orthorhombic In₂AlGaP₂As₂ in Fmm2, orthorhombic by HSE06 → calculated energy gap 1.57 eV